DFT results

Formula	Symmetry	Method	Result
Mn₂TiO₅	Cmc2₁, orthorhombic	r²SCAN+U	density 4.31 g/cm³; energy above competing phases 51 meV/atom
BaMg₂Pb₂	P4/nmm, tetragonal	DFT-r2SCAN	formation energy -0.51 eV/atom